## MgZn₂S₃ in Imm2
r2SCAN meta-GGA results
mean atoms-in-molecules (AIM) charge on Mg: 1.67 e
mean atoms-in-molecules (AIM) charge on Zn: 0.96 e
mean atoms-in-molecules (AIM) charge on S: -1.20 e

## ScFe2Pt9 in P4/mmm
r2SCAN meta-GGA results
mean atoms-in-molecules (AIM) charge on Sc: 1.72 e
mean atoms-in-molecules (AIM) charge on Fe: 1.05 e
mean atoms-in-molecules (AIM) charge on Pt: -0.42 e

## Sc₈CuGa₂ in C2/m
r2SCAN meta-GGA results
mean atoms-in-molecules (AIM) charge on Sc: 1.08 e
mean atoms-in-molecules (AIM) charge on Cu: -2.97 e
mean atoms-in-molecules (AIM) charge on Ga: -2.70 e

## gallium(III) selenide in P6₁22
r2SCAN+rVV10 results
mean atoms-in-molecules (AIM) charge on Ga: 1.08 e
mean atoms-in-molecules (AIM) charge on Se: -0.72 e

## Sc₇Ru₃ in C2/m
r2SCAN meta-GGA results
mean atoms-in-molecules (AIM) charge on Sc: 1.26 e
mean atoms-in-molecules (AIM) charge on Ru: -2.78 e

## BaZnBe₂F₈ in C2/m
r2SCAN meta-GGA results
mean atoms-in-molecules (AIM) charge on Ba: 1.77 e
mean atoms-in-molecules (AIM) charge on Zn: 1.55 e
mean atoms-in-molecules (AIM) charge on Be: 1.78 e
mean atoms-in-molecules (AIM) charge on F: -0.86 e

## Sc₆C₂Sb₃ in I4/mmm
r2SCAN meta-GGA results
mean atoms-in-molecules (AIM) charge on Sc: 1.61 e
mean atoms-in-molecules (AIM) charge on C: -2.11 e
mean atoms-in-molecules (AIM) charge on Sb: -1.81 e

## ZrFeC in P6̄2m
r2SCAN meta-GGA results
mean atoms-in-molecules (AIM) charge on Zr: 1.68 e
mean atoms-in-molecules (AIM) charge on Fe: 0.01 e
mean atoms-in-molecules (AIM) charge on C: -1.69 e

## Pt₆In₂H in Fm3̄m
r2SCAN meta-GGA results
mean atoms-in-molecules (AIM) charge on Pt: -0.38 e
mean atoms-in-molecules (AIM) charge on In: 1.13 e
mean atoms-in-molecules (AIM) charge on H: 0.03 e

## TlAgMgCl₆ in P3̄1c
r2SCAN+rVV10 results
mean atoms-in-molecules (AIM) charge on Tl: 1.39 e
mean atoms-in-molecules (AIM) charge on Ag: 0.68 e
mean atoms-in-molecules (AIM) charge on Mg: 1.74 e
mean atoms-in-molecules (AIM) charge on Cl: -0.63 e

## Sc₄SiCSb in Cmcm
r2SCAN meta-GGA results
mean atoms-in-molecules (AIM) charge on Sc: 1.56 e
mean atoms-in-molecules (AIM) charge on Si: -2.13 e
mean atoms-in-molecules (AIM) charge on C: -2.25 e
mean atoms-in-molecules (AIM) charge on Sb: -1.88 e

## ScAgGa₄ in Immm
r2SCAN meta-GGA results
mean atoms-in-molecules (AIM) charge on Sc: 1.45 e
mean atoms-in-molecules (AIM) charge on Ag: -0.27 e
mean atoms-in-molecules (AIM) charge on Ga: -0.29 e

## YScS₂ in R3m
r2SCAN meta-GGA results
mean atoms-in-molecules (AIM) charge on Y: 1.54 e
mean atoms-in-molecules (AIM) charge on Sc: 1.67 e
mean atoms-in-molecules (AIM) charge on S: -1.60 e

## Ag2ScF5 in Pnma
r2SCAN meta-GGA results
mean atoms-in-molecules (AIM) charge on Ag: 0.80 e
mean atoms-in-molecules (AIM) charge on Sc: 2.24 e
mean atoms-in-molecules (AIM) charge on F: -0.77 e

## K₃La₃PaS₈ in R3̄m
r2SCAN+rVV10 results
mean atoms-in-molecules (AIM) charge on K: 0.82 e
mean atoms-in-molecules (AIM) charge on La: 1.93 e
mean atoms-in-molecules (AIM) charge on Pa: 2.23 e
mean atoms-in-molecules (AIM) charge on S: -1.31 e

## VFe₂Pt in P4/mmm
r2SCAN meta-GGA results
mean atoms-in-molecules (AIM) charge on V: 1.07 e
mean atoms-in-molecules (AIM) charge on Fe: 0.18 e
mean atoms-in-molecules (AIM) charge on Pt: -1.43 e

## Na₂Cl₃F₆ in C2/c
r2SCAN meta-GGA results
mean atoms-in-molecules (AIM) charge on Na: 0.92 e
mean atoms-in-molecules (AIM) charge on Cl: 0.53 e
mean atoms-in-molecules (AIM) charge on F: -0.57 e

## Pd14Te in P-1
r2SCAN meta-GGA results
mean atoms-in-molecules (AIM) charge on Pd: -0.03 e
mean atoms-in-molecules (AIM) charge on Te: 0.44 e

## Ga₂GeTe₄ in I4̄2m
r2SCAN+rVV10 results
mean atoms-in-molecules (AIM) charge on Ga: 0.69 e
mean atoms-in-molecules (AIM) charge on Ge: 0.41 e
mean atoms-in-molecules (AIM) charge on Te: -0.45 e

## MnAs₂O₆ in P3̄1m
r2SCAN+U results
mean atoms-in-molecules (AIM) charge on Mn: 1.64 e
mean atoms-in-molecules (AIM) charge on As: 2.88 e
mean atoms-in-molecules (AIM) charge on O: -1.23 e

## Sc₆NiGe₂ in P6̄2m
r2SCAN meta-GGA results
mean atoms-in-molecules (AIM) charge on Sc: 1.31 e
mean atoms-in-molecules (AIM) charge on Ni: -3.09 e
mean atoms-in-molecules (AIM) charge on Ge: -2.38 e

## AgRuCl₆ in R3̄
r2SCAN meta-GGA results
mean atoms-in-molecules (AIM) charge on Ag: 0.75 e
mean atoms-in-molecules (AIM) charge on Ru: 1.53 e
mean atoms-in-molecules (AIM) charge on Cl: -0.38 e

## Pt₂CuGe in Cmcm
r2SCAN meta-GGA results
mean atoms-in-molecules (AIM) charge on Pt: -0.57 e
mean atoms-in-molecules (AIM) charge on Cu: 0.36 e
mean atoms-in-molecules (AIM) charge on Ge: 0.79 e

## Sc8RhCu2 in C2/m
r2SCAN meta-GGA results
mean atoms-in-molecules (AIM) charge on Sc: 1.20 e
mean atoms-in-molecules (AIM) charge on Rh: -3.74 e
mean atoms-in-molecules (AIM) charge on Cu: -2.95 e